Calculations on Lu3O4F (space group C2/c) with r2SCAN meta-GGA yield a shear modulus of 63 GPa and a Young's modulus of 160 GPa.
With r2SCAN meta-GGA, we obtain for Li<sub>2</sub>MgSc<sub>4</sub>Ge<sub>2</sub>Si<sub>6</sub>O<sub>24</sub> (space group P-1, No. 2) a shear modulus of 54 GPa and a Young's modulus of 130 GPa.